First-principles data

Fe4 Rh1 in I4/m was studied in PBEsol, where its near-Fermi-level density of states (DOS, window half-width ≈ 0.2 eV) equals 0.882 states/eV per atom, its electron spin polarization in an energy window around EF equals 11.64 %, its maximum site-projected spin moment equals 2.541 μ_B, its MAE per unit volume (positive for easy-axis anisotropy) equals 0.759 MJ/m³ and its orbital part of the moment on the most strongly magnetic element equals 0.057 μ_B.